Calculated properties

When PuSrGeO5 (C2/c) is calculated with r²SCAN, the sizes of spin moments (with spin-orbit coupling, Pu) is 3.29 μB and the net spin moment (with spin-orbit coupling) is 3.84 μB per formula unit.
We ran r²SCAN on SnRuMg (Fdd2) and found that its absorption of a small sphere in water (400 to 700 nm) is 11 μm²/μm³ and its absorption of a small sphere in water (700 to 1350 nm) is 3.0 μm²/μm³.